HISS gives a nearest-neighbor V_O–Hf_In pair in bixbyite In₂O₃ (In site with 6 O ligands, mean bond length 2.19 Å, net spin moment 0 μB when the charge is +3 and 1 μB when it is +2) (remark: the pair isn't bound at some charges) a ΔQ (+3/+2) of 3.33 amu^½ Å and a maximum atomic displacement between charge states +3 and +2 of 0.22 Å.